First-principles data

We ran r²SCAN on LiTbP₄O₁₂ (lithium terbium polyphosphate) (space group C2/c) and found that its elastic tensor component C11 is 134 GPa, its elastic tensor component C12 is 13.1 GPa, its elastic tensor component C13 is 38.9 GPa, its elastic tensor component C22 is 140 GPa, its elastic tensor component C23 is 36.2 GPa and its elastic tensor component C33 is 114 GPa.